1. planar-constrained hexagonal h-Al0.75Sc0.25N with 2.08% of the cations replaced by Ca and 2.08% by Zr, unstressed, disorder represented by a single Al34Sc12ZrCaN48 quasirandom cell: DFT-LDA (remark: not checked against measurements) relative energy with respect to the wurtzite phase 66.8 meV per formula unit
2. NaCl-type ZnO with Be substituting 8.33% of the cations, unstressed, disorder represented by a single Zn44Be4O48 quasirandom cell: DFT (PBEsol) (remark: the same calculation in r2SCAN+rVV10 missed its lab check) relative energy with respect to the wurtzite phase 278.5 meV per formula unit
3. Sc:GaN (layered hexagonal, held planar, 25 cat.% Sc, full dopant columns along [0001]), Ga36Sc12N48 cell at its equilibrium lattice parameters: HSE06 on r²SCAN+rVV10 geometries (remark: not checked against measurements) relative energy with respect to the wurtzite phase 285.9 meV per formula unit
4. NaCl-type Al0.75Sc0.25N with In substituting 4.17% of the cations, unstressed, disorder represented by a single Al34Sc12In2N48 quasirandom cell: r²SCAN+rVV10 (remark: this method missed its lab check) relative energy with respect to the wurtzite phase 199.2 meV per formula unit
5. layered hexagonal AlN alloyed with Lu (4.17% of the cation sublattice), flat layers imposed, unstressed, disorder represented by a single Al46Lu2N48 quasirandom cell: HSE06 on r²SCAN+rVV10 geometries (remark: not checked against measurements) relative energy with respect to the wurtzite phase 211.1 meV per formula unit
6. layered hexagonal Al0.83Sc0.17N alloyed with La (4.17% of the cation sublattice), flat layers imposed, unstressed, disorder represented by a single Al38Sc8La2N48 quasirandom cell: DFT (PBEsol) (remark: not checked against measurements) relative energy with respect to the wurtzite phase 159.6 meV per formula unit
7. planar-constrained hexagonal h-GaN with 8.33% of the cations replaced by Ca and 8.33% by Si, unstressed, disorder represented by a single Ga40Ca4Si4N48 quasirandom cell: HSE06 on r²SCAN+rVV10 geometries (remark: not checked against measurements) relative energy with respect to the wurtzite phase 435.8 meV per formula unit
8. zinc blende AlN with In on 41.7% of the cation sites, stress-free, one quasi-random Al28In20N48 cell: DFT (PBEsol) (remark: not checked against measurements) relative energy with respect to the wurtzite phase 5.5 meV per formula unit
9. zinc blende GaN co-doped with 25% Ca and 12.5% Ta on the cation sites, unstressed, disorder represented by a single Ga30Ca12Ta6N48 quasirandom cell: DFT-LDA (remark: not checked against measurements) relative energy with respect to the wurtzite phase 40.7 meV per formula unit
10. rock salt AlN with Yb on 8.33% of the cation sites, stress-free, one quasi-random Al44Yb4N48 cell: DFT-LDA (remark: the same calculation in r2SCAN+rVV10 missed its lab check) relative energy with respect to the wurtzite phase 208.3 meV per formula unit
11. calcium and titanium co-doped AlN, rocksalt phase, at 16.7% and 16.7% of the cation sites, respectively, unstressed, disorder represented by a single Al32Ca8Ti8N48 quasirandom cell: DFT (PBEsol) (remark: the same calculation in r2SCAN+rVV10 missed its lab check) relative energy with respect to the wurtzite phase 155.0 meV per formula unit
12. rock salt AlN with Ca on 4.17% of the cation sites and Ta on 2.08% of the cation sites, stress-free, one quasi-random Al45Ca2TaN48 cell: DFT (PBEsol) (remark: the same calculation in r2SCAN+rVV10 missed its lab check) relative energy with respect to the wurtzite phase 201.5 meV per formula unit
13. layered hexagonal (held flat) GaN with Sc on 8.33% of the cation sites, stress-free, one quasi-random Ga44Sc4N48 cell: r2SCAN meta-GGA (remark: not checked against measurements) relative energy with respect to the wurtzite phase 418.1 meV per formula unit
14. rock salt ZnO with Sr on 4.17% of the cation sites, stress-free, one quasi-random Zn46Sr2O48 cell: r2SCAN meta-GGA (remark: the same calculation in r2SCAN+rVV10 missed its lab check) relative energy with respect to the wurtzite phase 212.7 meV per formula unit
15. zinc blende Al0.75Sc0.25N with Ca on 18.8% of the cation sites and compensating vacancies on 6.25% of the N sites, stress-free, one quasi-random Al27Sc12Ca9N45 cell: HSE06 on r²SCAN+rVV10 geometries (remark: not checked against measurements) relative energy with respect to the wurtzite phase 107.2 meV per formula unit
16. layered hexagonal AlN alloyed with Sb (16.7% of the cation sublattice), flat layers imposed, unstressed, disorder represented by a single Al40Sb8N48 quasirandom cell: DFT-LDA (remark: not checked against measurements) relative energy with respect to the wurtzite phase 240.1 meV per formula unit
17. layered hexagonal ZnO alloyed with Ca (50% of the cation sublattice), flat layers imposed, unstressed, disorder represented by a single Zn24Ca24O48 quasirandom cell: HSE06 on r²SCAN+rVV10 geometries (remark: not checked against measurements) relative energy with respect to the wurtzite phase 33.4 meV per formula unit
18. Si-substituted Al0.75Sc0.25N in the zinc blende structure, 18.8% of cation sites, charge-balanced by empty cation sites (6.25% of cation sites), unstressed, disorder represented by a single Al24Sc12Si9N48 quasirandom cell: HSE06 on r²SCAN+rVV10 geometries (remark: not checked against measurements) relative energy with respect to the wurtzite phase 71.1 meV per formula unit
19. planar-constrained hexagonal h-AlN with 12.5% of the cations replaced by B and 12.5% by Y, unstressed, disorder represented by a single Al36B6Y6N48 quasirandom cell: HSE06 on r²SCAN+rVV10 geometries (remark: not checked against measurements) relative energy with respect to the wurtzite phase 276.0 meV per formula unit
20. cation-deficient rocksalt GaN with 12.5% Si and 4.17% compensating vacancies on the cation sublattice, unstressed, disorder represented by a single Ga40Si6N48 quasirandom cell: DFT-LDA (remark: the same calculation in r2SCAN+rVV10 missed its lab check) relative energy with respect to the wurtzite phase 749.5 meV per formula unit
21. planar-constrained hexagonal h-GaN with 25% of the cations replaced by Ca and 25% by Hf, unstressed, disorder represented by a single Ga24Ca12Hf12N48 quasirandom cell: DFT (PBEsol) (remark: not checked against measurements) relative energy with respect to the wurtzite phase 112.6 meV per formula unit
22. h-BN-like bulk AlN (layers kept flat) with 16.7 cat.% Y filling consecutive basal planes one at a time, Al40Y8N48 cell at its equilibrium lattice parameters: DFT-LDA (remark: not checked against measurements) relative energy with respect to the wurtzite phase 195.4 meV per formula unit
23. zinc blende GaN co-doped with 16.7% Zn and 16.7% Hf on the cation sites, unstressed, disorder represented by a single Ga32Zn8Hf8N48 quasirandom cell: r2SCAN meta-GGA (remark: not checked against measurements) relative energy with respect to the wurtzite phase 10.5 meV per formula unit
24. layered hexagonal GaN alloyed with Er (25% of the cation sublattice), flat layers imposed, unstressed, disorder represented by a single Ga36Er12N48 quasirandom cell: HSE06 on r²SCAN+rVV10 geometries (remark: not checked against measurements) relative energy with respect to the wurtzite phase 315.9 meV per formula unit